First-principles data

compound, space group, experimental value, theory, remark, result
NbW2Mo3C6, "P3m1, No. 156", -, PET-MAD-S 1.6 (machine-learned potential), -, C44 157.0 GPa; Voigt-Reuss-Hill Poisson ratio ν_VRH 0.238
Cd2Hg2ZnTe5, "R3m, No. 160", -, Stillinger-Weber (force field), -, C44 14.64 GPa
Nb4CN4, "I4/m, No. 87", -, PET-OMAD-S (machine-learned potential), -, C44 112.5 GPa; largest normal-mode wavenumber at the simulation cell's Brillouin-zone center 755.5 cm^-1; ΔH_mix relative to Nb4N5 (I4/m) and Nb4C5 (I4/m) 21.13 meV atom⁻¹
Li3LaCSe, "P3m1, No. 156", -, SevenNet-0 (machine-learned potential), -, C44 31.35 GPa; Voigt-Reuss-Hill Poisson ratio ν_VRH 0.237; longitudinal sound velocity v_l (polycrystalline) 4.923 km/s; aggregate shear-wave velocity V_S 2.891 km/s; Debye characteristic temperature from elastic data 378.4 K
LuInScAlO6, "R3, No. 146", -, MACE-MPA-0 (machine-learned potential), -, C44 78.39 GPa; largest normal-mode wavenumber at the simulation cell's Brillouin-zone center 621.1 cm^-1; Voigt-Reuss-Hill Poisson ratio ν_VRH 0.297; longitudinal sound velocity v_l (polycrystalline) 6.494 km/s; aggregate shear-wave velocity V_S 3.491 km/s; Debye characteristic temperature from elastic data 510.4 K
Sc2FeCoO6, "R3, No. 146", -, PET-OMat-S (machine-learned potential), -, C44 95.50 GPa; largest normal-mode wavenumber at the simulation cell's Brillouin-zone center 633.3 cm^-1
MgLaAuAl, F-43m, -, revPBE, -, C44 21.92 GPa; Voigt-Reuss-Hill Poisson ratio ν_VRH 0.360; longitudinal sound velocity v_l (polycrystalline) 3.452 km/s; aggregate shear-wave velocity V_S 1.615 km/s; Debye characteristic temperature from elastic data 188.4 K
CrFeN2, P3m1, -, SevenNet-0 (machine-learned potential), doubtful: it relaxed to a cell whose proportions differ from the given one's by over 8%, C44 19.06 GPa; Voigt-Reuss-Hill Poisson ratio ν_VRH 0.432
In4AlP3As2, "R3m, No. 160", -, PET-OMAD-S+D3(BJ) (machine-learned potential), -, C44 25.31 GPa; Voigt-Reuss-Hill Poisson ratio ν_VRH 0.309; empirically estimated Vickers hardness 4.455 GPa; longitudinal sound velocity v_l (polycrystalline) 4.670 km/s; aggregate shear-wave velocity V_S 2.453 km/s; Debye characteristic temperature from elastic data 280.5 K
LuScNi2Sb2, "R3m, No. 160", -, SevenNet-l3i5+D3(BJ) (machine-learned potential), -, C44 46.05 GPa; Voigt-Reuss-Hill Poisson ratio ν_VRH 0.347; longitudinal sound velocity v_l (polycrystalline) 4.578 km/s; aggregate shear-wave velocity V_S 2.215 km/s; Debye characteristic temperature from elastic data 277.3 K
EuIn2Bi2, "P-3m1, No. 164", -, PET-OMat-S (machine-learned potential), -, C44 13.91 GPa
GaTe (gallium telluride), "I4/mcm, No. 140", "GaTe (monoclinic, C2/m): Debye temperature = 158 K", DFT (PBEsol), doubtful, C44 24.65 GPa; Voigt-Reuss-Hill Poisson ratio ν_VRH 0.217; longitudinal sound velocity v_l (polycrystalline) 3.138 km/s; aggregate shear-wave velocity V_S 1.885 km/s; Debye characteristic temperature from elastic data 208.8 K
In4AlAs2Sb3, "R3m, No. 160", -, PET-OMat-S+D3(BJ) (machine-learned potential), -, C44 18.07 GPa
In3Al2As4Sb, R3m, -, DFT (PBE), -, C44 24.44 GPa
In5GaP6, "P3m1, No. 156", -, PET-OMat-S (machine-learned potential), -, C44 28.94 GPa; Voigt-Reuss-Hill Poisson ratio ν_VRH 0.269; empirically estimated Vickers hardness 4.930 GPa
In2Ga2Sb3P, "R3m, No. 160", -, DFT (PBE), doubtful, C44 21.78 GPa; Voigt-Reuss-Hill Poisson ratio ν_VRH 0.350; empirically estimated Vickers hardness 2.224 GPa; longitudinal sound velocity v_l (polycrystalline) 3.514 km/s; aggregate shear-wave velocity V_S 1.687 km/s; Debye characteristic temperature from elastic data 180.4 K
MnFeNi2, "I-4m2, No. 119", -, PET-OMat-S (machine-learned potential), -, C44 133.4 GPa; Voigt-Reuss-Hill Poisson ratio ν_VRH -0.055; longitudinal sound velocity v_l (polycrystalline) 4.507 km/s; aggregate shear-wave velocity V_S 3.269 km/s; Debye characteristic temperature from elastic data 471.8 K
LaGe2NbO8, I-4m2, -, DFT (r2SCAN), -, C44 49.81 GPa; Voigt-Reuss-Hill Poisson ratio ν_VRH 0.341; longitudinal sound velocity v_l (polycrystalline) 6.906 km/s; aggregate shear-wave velocity V_S 3.391 km/s; Debye characteristic temperature from elastic data 485.4 K
Hf8B3NO4, R-3m, -, MACE-MPA-0 (machine-learned potential), -, C44 79.69 GPa; largest normal-mode wavenumber at the simulation cell's Brillouin-zone center 618.7 cm^-1; ΔH_mix relative to Hf2BO (R-3m) and Hf2NO (R-3m) -27.23 meV atom⁻¹; Voigt-Reuss-Hill Poisson ratio ν_VRH 0.279; longitudinal sound velocity v_l (polycrystalline) 4.671 km/s; aggregate shear-wave velocity V_S 2.587 km/s
LaEuVPO8, "I-4m2, No. 119", -, PET-OMat-S (machine-learned potential), -, C44 31.89 GPa; largest normal-mode wavenumber at the simulation cell's Brillouin-zone center 943.7 cm^-1; ΔH_mix relative to LaEuV2O8 (I-4m2) and LaEuP2O8 (I-4m2) 7.695 meV atom⁻¹; Voigt-Reuss-Hill Poisson ratio ν_VRH 0.340; longitudinal sound velocity v_l (polycrystalline) 5.465 km/s; aggregate shear-wave velocity V_S 2.689 km/s
InGaSc2O6, R3, -, SevenNet-l3i5 (machine-learned potential), -, C44 67.51 GPa; largest normal-mode wavenumber at the simulation cell's Brillouin-zone center 611.8 cm^-1; Voigt-Reuss-Hill Poisson ratio ν_VRH 0.325; longitudinal sound velocity v_l (polycrystalline) 7.103 km/s; aggregate shear-wave velocity V_S 3.616 km/s; Debye characteristic temperature from elastic data 529.8 K
Cd4Hg2SeS5, P3m1, -, Stillinger-Weber (force field), -, C44 30.10 GPa; largest normal-mode wavenumber at the simulation cell's Brillouin-zone center 371.4 cm^-1; ΔH_mix relative to Cd2HgS3 (P3m1) and Cd2HgSe3 (P3m1) 1.927 meV atom⁻¹; Voigt-Reuss-Hill Poisson ratio ν_VRH 0.273; longitudinal sound velocity v_l (polycrystalline) 4.232 km/s; aggregate shear-wave velocity V_S 2.366 km/s
ScAlAs2, "R-3m, No. 166", -, MACE-MPA-0 (machine-learned potential), -, C44 38.28 GPa; Voigt-Reuss-Hill Poisson ratio ν_VRH 0.285
InGa2AlO6, R3, -, DFT (PBEsol), -, C44 83.84 GPa; largest normal-mode wavenumber at the simulation cell's Brillouin-zone center 667.6 cm^-1; ΔH_mix relative to Ga3AlO6 (R3) and In3AlO6 (R3) 21.03 meV atom⁻¹; Voigt-Reuss-Hill Poisson ratio ν_VRH 0.299; longitudinal sound velocity v_l (polycrystalline) 7.261 km/s; aggregate shear-wave velocity V_S 3.886 km/s
ordered Sn0.25Si0.625Ge0.125, "P3m1, No. 156", -, GFN1-xTB (tight binding), -, C44 24.23 GPa; largest normal-mode wavenumber at the simulation cell's Brillouin-zone center 402.7 cm^-1; ΔH_mix relative to SnGe3 (P3m1) and SnSi3 (P3m1) -8.088 meV atom⁻¹; Voigt-Reuss-Hill Poisson ratio ν_VRH 0.318; empirically estimated Vickers hardness 4.189 GPa; longitudinal sound velocity v_l (polycrystalline) 5.246 km/s
YAlN2, "P4/mmm, No. 123", -, PET-OMat-S+D3(BJ) (machine-learned potential), -, C44 146.7 GPa
CdInGaSe4, "I-4, No. 82", -, MACE-MPA-0+D3(BJ) (machine-learned potential), -, C44 25.80 GPa; largest normal-mode wavenumber at the simulation cell's Brillouin-zone center 229.4 cm^-1; Voigt-Reuss-Hill Poisson ratio ν_VRH 0.290; longitudinal sound velocity v_l (polycrystalline) 3.387 km/s; aggregate shear-wave velocity V_S 1.841 km/s; Debye characteristic temperature from elastic data 203.7 K
BaCaGa4P4, P-3m1, -, PET-MAD-S 1.6 (machine-learned potential), -, C44 53.05 GPa
Ti3Cr2N5, R-3m, -, MACE-MPA-0 (machine-learned potential), not the ground state, C44 138.6 GPa